C11H12O2 [P-1] by r²SCAN+rVV10 shifted to the HSE06 gap → E<sub>onset</sub> (direct absorption, α = 1/μm) 4.20 eV, calculated offset of the absorption onset above the band gap 0.09 eV, E<sub>onset</sub> (direct absorption, α = 10/μm) 4.51 eV, absorption coefficient at 589 nm from direct transitions 0.00 per μm, ideal solar cell efficiency for a 0.5 μm thick absorber with direct absorption only 0.0 %
Ta-Fe-Ru compound Ta<sub>5</sub>Fe<sub>4</sub>Ru [P4/mmm, No. 123] by DFT (r2SCAN) (remark: metallic, and in good metals electrons carry most of the heat) → bulk/shear modulus ratio 2.60, longitudinal acoustic velocity 4.91 km/s, S-wave velocity V<sub>S</sub> 2.48 km/s, average elastic wave velocity v<sub>m</sub> 2.78 km/s, Debye temp. 338 K, minimum phonon thermal conductivity 0.92 W/mK